First-principles data

LaOs2Ge2 in I4/mmm by PBEsol => wavenumber of the lowest-lying optical phonon at the Brillouin zone centre (negative if imaginary) 89.48 cm⁻¹
Pb4Sn2S3Se3 in Cm by MACE-MPA-0 (machine-learned potential) => formation energy -0.5 eV/atom
Cd6K3Rb3AsP5 in P31m, no. 157 by r2SCAN+D4 => calculated minimum vertical band gap 0.540 eV
IrLiCs2O6 in Fm-3m, no. 225 by PBEsol => calculated bandgap 0.4 eV
SrHOF in P63mc, no. 186 by SevenNet-0 (machine-learned potential) => volume per atom 14 Å³/atom
CuIrMoW in Pmm2, no. 25 by PBEsol => average DOS within approximately ±0.2 eV of the Fermi level 0.671 states/eV per atom, mean magnitude of the group velocity on the Fermi surface 4.089 10⁵ m/s
Al4Co5 in I4/mmm, no. 139 by PBEsol => volume per atom 12 Å³/atom
C16H22Br6F2Sb2Sn in P-1, no. 2 by DD-PBE0 => calculated minimum vertical band gap 3.470 eV